[r²SCAN] ZrSi₂ (zirconium disilicide) [No. 63], Pt_Si defect, lowest-energy inequivalent site: Bader charge of Pt = -1.35 e, magnetic moment of Pt = 0 μB, relaxation volume = 1.7 Å³, shortest Pt-Si distance = 2.52 Å, shortest Pt-Zr distance = 2.89 Å
[r²SCAN] CoSi [P213], B20 structure, in shear on (001) along [100], other stresses relaxed: strain energy (at 1.4% shear strain) = 0.8 meV/atom, strain energy (at 3.5% shear strain) = 5.3 meV/atom, strain energy (at 7% shear strain) = 21.3 meV/atom, strain energy (at 10.5% shear strain) = 47.1 meV/atom, strain energy (at 14% shear strain) = 81.1 meV/atom, strain energy (at 17.5% shear strain) = 121.1 meV/atom
[r²SCAN] C_O + H near the interface of amorphous SiO₂ on amorphous InGaZnO₄, 2.5 Å deep in a-InGaZnO₄, measured from interface 2 (remark: one site in one model; includes a wider rearrangement of the stack; an unsure charge correction; the passivant doesn't stay bonded at the defect; not checked against measurements): binding energy (positive if bound) relative to a free H atom (Fermi level at the VBM of amorphous InGaZnO4) = 5.16 eV, binding energy (positive if bound) relative to a free H atom (Fermi level at mid-gap of amorphous InGaZnO4) = 4.41 eV
[harmonic transition-state theory on optB88-vdW//rev-vdW-DF2] bond scission step SiH₄* → SiH₃* + H* on the Ni/Si-terminated (111) facet of NiSi at an initial coverage of 6.9 Cl* per nm², A = 1.16 nm² (remark: the same calculation in rev-vdW-DF2 missed its lab check on clean surfaces' barriers; any barrier to entering the layer is left out): log10 of the reaction probability per collision from the gas (300 °C, if the layer doesn't block it) = -4.6